Calculated properties

Co2TeO3Cl2 in P21/m, monoclinic, isolated sheet, 2-layer-thick film
functional: HISS
E_vac − E_CBM: 4.60 eV